Computed values

Task: estimate the r2SCAN result for neodymium gallium borate [R32] (T = 300 K).
Answer: a-axis phonon thermal conductivity κ_ph 4.7 W/(m·K), lattice thermal conductivity κ_l in the b direction 4.7 W/(m·K) and κ_L,c 5.6 W/(m·K)

Q: What does r2SCAN give for Zr2Pt2InSb [I-42d] (T = 600 K)?
A: The a-axis phonon thermal conductivity κ_ph is 6.5 W/(m·K), the lattice thermal conductivity κ_l in the b direction is 6.5 W/(m·K) and the κ_L,c is 6.1 W/(m·K).